1. Mg$_3$ZnO$_4$ (R$\bar{3}$m), +1% uniaxial strain parallel to [0001]: rigid-ion Morse (force field) volume 9 Å³/atom
2. Hf$_4$N$_3$ (I4/mmm): PET-OMat-S (machine-learned potential) volume 13 Å³/atom